Computed values

compound & space group & functional & remark & wavenumber of the LO mode at the zone centre [cm-1] \\
\hline
Cd1 Cl2 & R-3m & HSEsol & the highest of several in any direction & 238 \\
chalcopyrite ZnGeP2 & I-42d & r²SCAN+D3 & the highest of several in any direction & 409 \\
tetragonal CaWO4 & - & r²SCANh & the highest of several in any direction & 919 \\
1T-ZrS2 & - & DFT (r2SCAN) & the highest of several in any direction & 347 \\